Calculated properties

Pt3Si (space group Pm-3m); vdW-DF-C09; calculated energy gap: 0.00 eV
Ti3WRu4 (space group P4/mmm); DFT-PBEsol (remark: without LO-TO splitting); highest optical phonon frequency at Γ: 350 1/cm
Pt2CdGa (space group P4/mmm); LAK; electronic DOS in a window of about ±0.2 eV centered on the Fermi energy: 0.386 states/eV per atom; Fermi velocity averaged over the Fermi surface: 6.689 10⁵ m/s
Na2KPdCl5F (space group Cm); DFT-r2SCAN; lowest ω_opt(Γ) (< 0 if imaginary): -38.38 1/cm
CdHgZnSe3 (space group Pmm2), lattice parameters set to CdHgZnS3 values; DFT-HSE06; calculated energy gap: 1.36 eV
Rb2Ba2BiSb (space group P-4m2); PET-MAD-S 1.6 (machine-learned potential); V/N: 50.2 Å³/atom
MgSiPAs (space group Cc); DFT-r2SCAN; calculated energy gap: 1.54 eV
YZrFeAl3 (space group R3m); DFT-HSE06; magnetization M: 0.36 μ_B/atom
YSc2S3 (space group P-3m1); DFT-HSE06; electronic DOS in a window of about ±0.2 eV centered on the Fermi energy: 0.451 states/eV per atom
Al (space group I4/mmm); DFT-r2SCAN; ρ: 2.751 g/cm3; avg. NN distance r_NN: 2.789 angstrom; cell length a: 3.414 angstrom; lattice parameter c: 2.796 angstrom; average Al-site bond length (10 nearest neighbors): 2.791 angstrom; vs experimental value: Al (Fm-3m): density 2702 kg/m³ (300 K)
Sc2RhPd (space group Fm-3m); DFT-PBEsol (remark: without LO-TO splitting); highest optical phonon frequency at Γ: 259 1/cm
W2Nb (space group Cmcm); MACE-MPA-0 (machine-learned potential); lowest ω_opt(Γ) (< 0 if imaginary): 121.1 1/cm
Pt7Mg (space group Fm-3m); PET-OMat-S (machine-learned potential) (remark: without LO-TO splitting); highest optical phonon frequency at Γ: 269 1/cm
In2AlBAs4 (space group Amm2), (001)-plane biaxial strain: +1.5%; MACE-MPA-0+D3(BJ) (machine-learned potential); strain energy per atom: 2.342 meV/atom; average in-plane stress (tensile positive): 1.096 GPa
A15 Cr3Si; MACE-MPA-0 (machine-learned potential); ω_max(Γ) of the simulation cell: 350.6 1/cm
LiYSSe (space group R3m); DD-r2SCANH; calculated smallest valence-to-conduction band gap at the same k-point: 4.318 eV